Computed values

formula	symmetry	case	functional	remark	result
BaSn<sub>2</sub>O<sub>2</sub>(OH)<sub>2</sub>	P2<sub>1</sub>/m	conduction electrons	HSE06 with spin–orbit coupling	-	Seebeck coefficient at 600 K (doping 1e+18 per cm³) -619 μV/K; Seebeck coefficient at 600 K (doping 1e+19 per cm³) -421 μV/K; Seebeck coefficient at 600 K (doping 1e+20 per cm³) -231 μV/K; Seebeck coefficient at 600 K (doping 1e+21 per cm³) -88 μV/K
ReBr3	R-3m	at 300 K	r2SCAN+rVV10	-	frequency below which heat is carried in 100 nm grains (50%) 19 cm-1; frequency below which heat is carried in 100 nm grains (90%) 62 cm-1
Cu<sub>4</sub>NiSi<sub>2</sub>S<sub>7</sub>	P1	-	r²SCAN	-	mean phonon frequency (Cu) 122 cm-1; mean phonon frequency (Ni) 165 cm-1; mean phonon frequency (Si) 368 cm-1; mean phonon frequency (S) 287 cm-1
La<sub>2</sub>ZrS<sub>5</sub>	Pnma	-	HSE06 with spin–orbit coupling	-	undoped carriers of each sign (900 K) 5.5e+14 per cm³
Mg<sub>3</sub>WN<sub>3</sub>	Cmcm	-	r²SCAN	may be too low, without LO-TO splitting	highest phonon frequency 812 cm-1
Ti5GaAl4	P4/mmm	-	r²SCAN	-	electron phonon coupling lambda 0.38; three lowest branches share of lambda 28 %; superconducting temperature 0.25 K; superconducting temperature anisotropic 0.90 K; superconducting temperature by McMillan's formula 0.29 K; superconducting temperature by Allen and Dynes formula 0.30 K
ScTaO<sub>4</sub>	Pnc2	conduction electrons	r2SCAN with spin–orbit coupling	-	Seebeck coefficient at 600 K (doping 1e+18 per cm³) -690 μV/K; Seebeck coefficient at 600 K (doping 1e+19 per cm³) -492 μV/K; Seebeck coefficient at 600 K (doping 1e+20 per cm³) -299 μV/K; Seebeck coefficient at 600 K (doping 1e+21 per cm³) -139 μV/K
Pt<sub>2</sub>TeSe<sub>3</sub>	C2/m	conduction electrons	r2SCAN with spin–orbit coupling	The undoped crystal's own electrons and holes change the coefficient by 10 μV/K or more up to 10¹⁹ per cm³ at 300 K, up to 10²⁰ at 600 K and up to 10²⁰ at 900 K, and the second set's often at heavier doping and lower temperature too. Those values hang on the gap, and on giving electrons and holes the same relaxation time. r2SCAN usually makes a gap too narrow. HSE06 gives these bands a gap of 0.30 eV	highest power factor over relaxation time (with a coefficient of at least 100 microvolt per K, 300 K) 11 ×10¹⁰ W/(m K² s)
Li4TaNb3O12	R3	electrons	HSE06 with spin–orbit coupling	-	Seebeck coefficient at 600 K (doping 1e+18 per cm³) -794 μV/K; Seebeck coefficient at 600 K (doping 1e+19 per cm³) -596 μV/K; Seebeck coefficient at 600 K (doping 1e+20 per cm³) -398 μV/K; Seebeck coefficient at 600 K (doping 1e+21 per cm³) -204 μV/K
IrGa2	Cmcm	-	HSE06 with spin–orbit coupling	-	undoped Seebeck coefficient (300 K) 1 μV/K; undoped Seebeck coefficient (600 K) 3 μV/K; undoped Seebeck coefficient (900 K) 5 μV/K
C<sub>12</sub>H<sub>30</sub>Cl<sub>3</sub>CoN<sub>6</sub>	R-3	-	r2SCAN+rVV10	has imaginary modes; without LO-TO splitting	highest zone-center phonon frequency 3313 cm-1
Li4Pt3Si	R32	-	HSE06 with spin–orbit coupling	-	undoped carriers of each sign (300 K) 1.4e+21 per cm³; undoped carriers of each sign (600 K) 1.5e+21 per cm³; undoped carriers of each sign (900 K) 1.6e+21 per cm³
pyrite-type PtSb<sub>2</sub>	-	-	r2SCAN with spin–orbit coupling	The undoped crystal's own electrons and holes change the coefficient by 10 μV/K or more up to 10¹⁹ per cm³ at 300 K, up to 10²⁰ at 600 K and up to 10²⁰ at 900 K, and the second set's often at heavier doping and lower temperature too. Those values hang on the gap, and on giving electrons and holes the same relaxation time. HSE06 gives these bands a gap of 0.11 eV	undoped Seebeck coefficient with scattering by density of states (300 K) -20 μV/K; undoped Seebeck coefficient with scattering by density of states (600 K) -5 μV/K; undoped Seebeck coefficient with scattering by density of states (900 K) -3 μV/K
TmWO4Cl	P-1	-	r²SCAN	-	static dielectric constant 8.3
Ni<sub>5</sub>(SeO<sub>3</sub>)<sub>4</sub>Br<sub>2</sub>	P-1	-	r2SCAN+U	-	vibrational free energy (50 K) 62 meV/atom; vibrational free energy (100 K) 60 meV/atom; vibrational free energy (200 K) 48 meV/atom; vibrational free energy (298 K) 29 meV/atom; vibrational free energy (600 K) -68 meV/atom; vibrational free energy (1000 K) -252 meV/atom
SrRu2O6	P63/mcm	-	HSE06	-	electronic permittivity 6.31; refractive index 2.51; birefringence 0.958; reflectance below the gap 0.185; electronic polarisability 19.0 Å³ per formula unit